Computed values

At the PET-MAD-S 1.6 (machine-learned potential) level, the (10-10) surface of TaW2 (space group P-3m1) (3.9 Å film) shows a surface energy per unit area of 3.4 J m⁻².